First-principles data

At the r2SCAN+rVV10 level, AgPbBr₃ in Pm, monoclinic (+2.4% biaxial strain in (001), no Poisson relaxation) shows a computed smallest direct gap of 2.600 eV.
At the HSE06 level, VSiSb in P4/nmm, tetragonal shows a density of states within about 0.2 eV of the Fermi level of 0.144 states/eV per atom.